DFT results

## threefold vacancy beside Zr in HfO2 at Δμ(O) = −3 eV
VASP (PBEsol, Makov-Payne) results
depth of the first electron: 1.53 eV
relaxation energy of the first electron: 1.06 eV
optical depth of the first electron: 2.59 eV
correlation energy U: 0.504 eV
binding energy: 0.0317 eV